First-principles data

| compound | space group | theory | remark | E_form [eV per atom] |
|---|---|---|---|---|
| Pb₃GeTeSSe₂ | C2/m | SOGGA | doubtful: it includes the strain energy of another functional's geometry | -0.35 |
| Ir₂Co₃Ag | P3m1 | WC | doubtful: it includes the strain energy of another functional's geometry | 0.17 |
| LaPd₂Ga | P6₃/mmc | HSE | doubtful: it includes the strain energy of another functional's geometry | -1.01 |
| HfTi₂C₄ | Immm | r²SCAN | - | -0.19 |
| Fr₃CsBrCl₃ | Amm2 | PET-MAD-S 1.6 (machine-learned potential) | - | -2.10 |
| Pd₃InSnBi | R3 | PET-OMAD-S (machine-learned potential) | - | -0.34 |
| YS | F4̄3m | r²SCAN | - | -1.85 |
| CePt₂Al₂ | P4/nmm | GGA-PBEsol | - | -1.02 |
| RuNi₃Al₄ | P4/mmm | r2SCAN+rVV10 | - | -0.71 |
| Ta₂V₂CrRh | Cm | r2SCAN+rVV10 | - | -0.14 |
| W2S3Se | P3m1 | r2SCAN+rVV10 | doubtful: it includes the strain energy of another functional's geometry | -0.86 |
| FeCo4Ni | P6/mmm | PET-OMat-S (machine-learned potential) | - | 0.07 |
| CsTl₂NbS₄ | I4̄2m | PET-OMAD-S (machine-learned potential) | - | -0.83 |
| P₄N₆O | Pnnm | r2SCAN+D4 | - | -0.70 |
| Y₆In₃O₂ | I4/mmm | MACE-MPA-0 (machine-learned potential) | - | -1.36 |
| Y₂Ir₆Al₃B | P6̄m2 | HSE | - | -0.88 |
| Pb2Sn2S3Se | R-3m | PET-OMAD-S (machine-learned potential) | - | -0.50 |
| Fe2P-type Pd₂Ge | - | MACE-MPA-0 (machine-learned potential) | - | -0.54 |
| AgCuAuI2Br2 | Aem2 | GGA-PBEsol | - | -0.27 |
| Pb₂CdBeSe₄ | P3m1 | r²SCAN | - | -0.53 |
| Sn2TaSe4Te2 | P3m1 | LDA | doubtful: it includes the strain energy of another functional's geometry | -0.16 |
| Cr₃Sn | Pm3̄n | LDA | - | 0.21 |
| Ni₃Ga | Fm3̄m | WC | - | -0.27 |
| ZrTiTa₂Nb₄Ge₄ | Pmm2 | MACE-MPA-0 (machine-learned potential) | - | -0.45 |
| Cs₂CaZn₂Te₄ | C2/m | PET-OMat-S (machine-learned potential) | - | -0.98 |
| Hf₃Ti₃GeSi₂ | P6̄2m | r²SCAN | - | -0.77 |
| VMn₂ | Fd3̄m | MACE-MPA-0 (machine-learned potential) | - | -0.14 |
| Mg₂SnO₄ | C2/m | GGA-PBEsol | - | -2.30 |
| Pb₂HgS₂Te | Cm | r²SCAN | - | -0.40 |
| VSi | P213 | OFR2 | - | -0.43 |
| LaBi₂ | Cmmm | HSE | doubtful: it includes the strain energy of another functional's geometry | -0.85 |
| La₂Cu₂CSi₂ | C2/m | GGA-PBEsol | - | -0.35 |